Calculated properties

compound, symmetry, functional, result
AgCu2F4, C2/c, r2SCAN meta-GGA, volume per atom 12.5 A^3/atom
Sr2PtRhN2, Pmmm, r2SCAN meta-GGA, ε2^inter(0.5 eV) 28; ε2^inter(0.75 eV) 12; ε2^inter(1 eV) 5.3; ε2^inter(1.25 eV) 5.1; ε2^inter(1.5 eV) 4.4; ε2^inter(2 eV) 3.6
Na3Pb2TaSe6, C2/m, r2SCAN+rVV10, Pb 6s electron count per atom (filled states) 1.9; normalized first moment of the occupied Pb 6s projected density of states about the VBM -7.34 eV; Pb 6p electron count per atom (filled states) 1.6; Ta 5d electron count per atom (filled states) 3.5; Se 4p electron count per atom (filled states) 4.8; normalized first moment of the occupied Se 4p projected density of states about the VBM -2.60 eV
Ir3AuZn4, I4/mmm, r2SCAN meta-GGA, electronic DOS at the Fermi energy 0.35 per eV per atom
TiCo₄Al₅, "P4/mmm, tetragonal", r2SCAN meta-GGA, unscreened plasma frequency 2.94 eV; Fermi velocity vF (rms) 3.05 ×10⁵ m/s; ρ·λ 19.3 ×10⁻¹⁶ Ω m²; smallest principal plasma frequency 2.87 eV; plasma frequency along the direction where it is highest 2.98 eV; product of resistivity and electron mean free path along the most favourable axis 18.9 ×10⁻¹⁶ Ω m²
Ba2MgRh4Sn3, P-4m2, r2SCAN meta-GGA, Ba 5d partial density of states at the Fermi level per eV per Ba atom 0.44; Rh 4d partial density of states at the Fermi level per eV per Rh atom 0.42; Sn 5s partial density of states at the Fermi level per eV per Sn atom 0.053; Sn 5p partial density of states at the Fermi level per eV per Sn atom 0.43
Li2Fe3SbO8, P63mc, r2SCAN+U, volume per atom 10.5 A^3/atom
Ca₅Pd₆Sn₆, "Im-3m, cubic", r2SCAN meta-GGA, average volume of calcium atoms by Bader partitioning 14.5 Å^3; average volume of palladium atoms by Bader partitioning 23.4 Å^3; average volume of tin atoms by Bader partitioning 29.4 Å^3
AgCuCdGeSe₄, "I-4, tetragonal", r2SCAN+rVV10, K0 62 GPa
Li₆CuB₄O₁₀, "P-1, triclinic", r2SCAN+U, formation enthalpy -2.40 eV per atom
SmPtSn, "P-62m, hexagonal", r2SCAN meta-GGA, mean Bader charge on samarium atoms 1.59 e; mean Bader charge on platinum atoms -1.64 e; mean Bader charge on tin atoms 0.05 e
Ca2Ir, C2/m, r2SCAN meta-GGA, average volume of calcium atoms by Bader partitioning 16.4 Å^3; average volume of iridium atoms by Bader partitioning 44.8 Å^3
Ti2Pd9Te, P4/mmm, r2SCAN meta-GGA, unscreened plasma frequency 3.07 eV; Fermi velocity vF (rms) 3.21 ×10⁵ m/s; ρ·λ 19.9 ×10⁻¹⁶ Ω m²; smallest principal plasma frequency 2.02 eV; plasma frequency along the direction where it is highest 3.47 eV; product of resistivity and electron mean free path along the most favourable axis 15.8 ×10⁻¹⁶ Ω m²
KRhF₆, "R-3, rhombohedral", HSE06 hybrid DFT, computed Eg 2.06 eV
Na2UV2O6, C2/m, r2SCAN+U, electron effective mass along b 0.89 m0; electron effective mass along a direction 8° from [101] 21 m0
FrZnMnF₆, "Imma, orthorhombic", r2SCAN+U, Néel temperature TN 25 K; T_MFA 94 K; Curie–Weiss temperature -88 K; energy span of the magnon dispersion 13 meV; maximum spin-wave velocity 6.8 km/s; lowest magnon velocity 1.3 km/s
Zr₄MnIr₃, "I4/mmm, tetragonal", r2SCAN meta-GGA, hyperbolic window width 0.00 eV; average interband contribution to Im(ε) in the 800–2500 nm range 48
Zr3Co2, Immm, r2SCAN meta-GGA, electronic DOS at the Fermi energy 0.94 per eV per atom
La₃Ir₃Ga₂, "Cmcm, orthorhombic", r2SCAN meta-GGA, average interband contribution to Im(ε) in the 800–2500 nm range 45
RbCa2Cl5, Immm, r2SCAN+rVV10, absolute value of eQV_zz/h at the calcium nucleus 0.952 MHz; highest ν_NQR(Ca) 0.203 MHz
NaLi₄Pa₃Se₈, "R-3m, rhombohedral", r2SCAN meta-GGA, formation enthalpy -1.53 eV per atom
TlAg₂VS₄, "I-42m, tetragonal", HSE06 hybrid DFT, computed minimum direct band gap 0.82 eV; computed band-gap energy (incl. SOC) 0.81 eV; computed lowest direct energy gap with spin–orbit effects 0.81 eV
AgMn2Cl8, P-1, r2SCAN+U+rVV10 shifted to the HSE06 gap, principal refractive index at 589 nm (40° from b) 1.86; refractive index for 589 nm light polarised at an angle of 40° to the a-axis 1.86; principal refractive index at 589 nm (51° from b) 2.63
CsAmMo₂O₈, "Pccm, orthorhombic", r2SCAN meta-GGA, volume per atom 16.7 A^3/atom